r2SCAN run on SiC [No. 216], in uniaxial strain normal to (100), lateral lattice held (remark: past the first instability in r2SCAN) finished: distance between the Si-C neighbours that the load stretches most (at 33% tensile strain) = 2.114 Å, distance between the Si-C neighbours that the load stretches most (at 36% tensile strain) = 2.136 Å, distance between the Si-C neighbours that the load stretches most (at 39% tensile strain) = 2.159 Å, distance between the Si-C neighbours that the load stretches most (at 42% tensile strain) = 2.182 Å